Task: estimate the DFT (r2SCAN) result for trigonal Na$_2$Th$_5$C$_2$N$_{10}$ (No. 164).
Answer: formation energy per atom -1.36 eV atom⁻¹

Task: estimate the HSE06+D3 result for monoclinic HfPb$_2$O$_6$ (No. 14).
Answer: formation energy per atom -1.75 eV atom⁻¹